formula; symmetry; case; functional; remark; result
PdCs2I6; Fm-3m, No. 225; -; MACE-MPA-0 (machine-learned potential); -; lowest optical phonon at the zone centre (negative if imaginary) 24.34 cm⁻¹
MoSSe; -; free-standing 2D crystal, +3.6% uniaxial strain along the shortest lattice vector, other dimensions fixed; PET-OMAD-S (machine-learned potential); -; lowest optical phonon at the zone centre (negative if imaginary) 195.9 cm⁻¹
Ti7SiC8; P3m1, No. 156; -; GFN1-xTB (tight binding); -; lowest optical phonon at the zone centre (negative if imaginary) -41.37 cm⁻¹
Co7Mo3Nb3; R3m, No. 160; -; MACE-MPA-0 (machine-learned potential); -; lowest optical phonon at the zone centre (negative if imaginary) 79.07 cm⁻¹
HgCd2S2Se; Imm2, No. 44; -; PET-OMAD-S (machine-learned potential); -; lowest optical phonon at the zone centre (negative if imaginary) 27.15 cm⁻¹
CaCd2Sb2; P-3m1; -; PBEsol; -; lowest optical phonon at the zone centre (negative if imaginary) 52.82 cm⁻¹
WSSe; -; sheet; r2SCAN; -; lowest optical phonon at the zone centre (negative if imaginary) 203.2 cm⁻¹
InBAsSb; R3m; -; PET-MAD-S 1.6 (machine-learned potential); doubtful: it relaxed to a cell whose proportions differ from the given one's by over 8%; lowest optical phonon at the zone centre (negative if imaginary) 28.29 cm⁻¹
In2GeSiO7; Cm, No. 8; -; MACE-MPA-0 (machine-learned potential); -; lowest optical phonon at the zone centre (negative if imaginary) 96.12 cm⁻¹
SrCa2F6; P-3m1; -; PBEsol; -; "lowest optical phonon at the zone centre (negative if imaginary) 95.86 cm⁻¹; mean electronic relative permittivity 2.314; long-wavelength refractive index (mean over directions) 1.521; birefringence (extraordinary less ordinary index) 0.003"
alpha-germanium monotelluride; R3m, No. 160; (0001)-plane biaxial strain: +1.5%; PBEsol; -; lowest optical phonon at the zone centre (negative if imaginary) 50.04 cm⁻¹
gallium antimonide; -; (110)-plane biaxial strain: +0.75%; PBEsol; -; lowest optical phonon at the zone centre (negative if imaginary) 222.2 cm⁻¹
O3-NaScO2; R-3m; -1.2% uniaxial strain along [0001]; PET-MAD-S 1.6+D3(BJ) (machine-learned potential); -; lowest optical phonon at the zone centre (negative if imaginary) 190.7 cm⁻¹
LiC; Immm, No. 71; (001)-plane biaxial strain: -2%; PBE; -; lowest optical phonon at the zone centre (negative if imaginary) 277.1 cm⁻¹
Ti2AlCuO6; R3, No. 146; (0001)-plane biaxial strain: -1.5%; PBEsol; -; lowest optical phonon at the zone centre (negative if imaginary) 99.74 cm⁻¹
sodium antimonate; P4/mbm, No. 127; -; PBE; doubtful; lowest optical phonon at the zone centre (negative if imaginary) 133.8 cm⁻¹
HgLiP; F-43m, No. 216; (111)-plane biaxial strain: +3%; PBE+D3(BJ); -; lowest optical phonon at the zone centre (negative if imaginary) 141.2 cm⁻¹
ordered Ge0.5Si0.5N; P3m1, No. 156; -; PET-OMat-S+D3(BJ) (machine-learned potential); -; lowest optical phonon at the zone centre (negative if imaginary) 145.0 cm⁻¹
PdHfGe; P4/nmm, No. 129; -; PET-MAD-S 1.6 (machine-learned potential); -; lowest optical phonon at the zone centre (negative if imaginary) 57.19 cm⁻¹
Zr2HfBa3O9; P4/mmm, No. 123; -; SevenNet-0+D3(BJ) (machine-learned potential); -; lowest optical phonon at the zone centre (negative if imaginary) 64.97 cm⁻¹
trigonal Te; P3121; -1% uniaxial strain along [11-20]; PBE+D3; -; lowest optical phonon at the zone centre (negative if imaginary) 77.84 cm⁻¹
trirutile-type lithium hexafluorotitanate; -; -; PBEsol; -; lowest optical phonon at the zone centre (negative if imaginary) 72.94 cm⁻¹
PbLa2GeO6; P4/mmm, No. 123; -; MACE-MPA-0 (machine-learned potential); -; lowest optical phonon at the zone centre (negative if imaginary) -275.1 cm⁻¹
SnTi3; Pm-3m, No. 221; +1.5% [001] uniaxial strain; SevenNet-l3i5 (machine-learned potential); -; lowest optical phonon at the zone centre (negative if imaginary) 95.05 cm⁻¹